First-principles data

Within DFT-PBEsol, the (110) surface of Zr4FeCu3 (space group P4/mmm) (9.0 Å film) is found to have a density of states within about 0.2 eV of the Fermi energy of 1.053 states/eV per atom, a spin polarisation in the vicinity of the Fermi level of -3.76 % and a largest atomic spin magnetic moment of 0.082 Bohr magnetons.

Sc3Cu2 (space group P4/mmm) was studied in DFT-HSE06, where its density of states within about 0.2 eV of the Fermi energy equals 0.657 states/eV per atom.

The (11-20) face of TiNb2N3 (space group P-6m2) (4.4 Å thin film) was studied in DFT-r2SCAN, where its density of states within about 0.2 eV of the Fermi energy equals 0.715 states/eV per atom.

Within r2SCAN-L, the (100) face of IrAlO4 (space group Cmmm) (9.3 Å thin film) is found to have a density of states within about 0.2 eV of the Fermi energy of 0.495 states/eV per atom.

YCuIn (space group P-62m) was studied in DFT-HSE06 (remark: doubtful), where its density of states within about 0.2 eV of the Fermi energy equals 0.347 states/eV per atom.

hafnium diantimonide (HfSb2) (space group I4/mcm) was studied in optB88-vdW, where its density of states within about 0.2 eV of the Fermi energy equals 0.230 states/eV per atom.

Within DFT-r2SCAN, the (100) surface of Mg5Zr4 (space group I4/mmm) (9.8 Å film) (remark: doubtful) is found to have a density of states within about 0.2 eV of the Fermi energy of 0.660 states/eV per atom.

Within HSE12s, the (110) face of Ba4PtAg2 (space group C2/m) (9.0 Å thin film) is found to have a density of states within about 0.2 eV of the Fermi energy of 0.670 states/eV per atom.